crystal	case	functional	remark	energy barrier relative to the adsorbed reactants [eV]	relative energy of the TS (separated reactants = 0) [eV]	reverse activation barrier E<sub>a</sub>,r with respect to the adsorbed products [eV]
α-cristobalite SiO<sub>2</sub>(101) with a single-silanol surface concentration of 4.9 × 10¹⁴ cm⁻²	reaction O-B(NMe2)2* + H2O → O-B(NMe2)(OH)* + HNMe2 (co-reactant's ligand exchange; following O-H* + B(NMe2)3 → O-B(NMe2)2* + HNMe2; the grafted B is bonded to one O of the surface), in-plane supercell area of 1.63 nm²	RPBE//r2SCAN+rVV10	r2SCAN+rVV10 missed its lab check on barriers; a lower path may exist	0.90	0.44	1.10